We ran r2SCAN+rVV10 on CaMg2Sb2 in P-3m1 and found that its mean electron mass is 0.33 electron masses.
We ran DFT (r2SCAN) on La2CdPtO6 in P21/c, #14 and found that its mean electron mass is 1.40 electron masses.